Simulation summary

Compound; System; Functional; Result
CO adsorbed on bare Ni(100); coverage 1.04 per nm², intact; rev-vdW-DF2; closest bonding distance of adsorbate C to surface Ni 2.03 Å
CH3CC on Al/Ni-terminated NiAl(110) in the presence of preadsorbed Al(CH3) (5.3 × 10¹⁴ cm⁻²); 0.94 nm² cell; rev-vdW-DF2; "shortest interfacial C–Ni bond, adsorbate C to surface Ni 1.86 Å; shortest interfacial C–Al bond, adsorbate C to surface Al 2.24 Å; r_max(C–C), adsorbate-internal bonds 1.47 Å; intra-adsorbate C–H bond length 1.10 Å"